Calculated properties

r2SCAN+rVV10 predicts that Li4GeS4 in Pnma (metal: Li) has a lower limit of the electrochemical stability window vs. Li of 1.81 V, a Li capacity of the first reduction step of 469 mAh/g, a V_ox vs. Li of 2.37 V and a specific capacity for lithium removal in the first oxidation step of 234 mAh/g.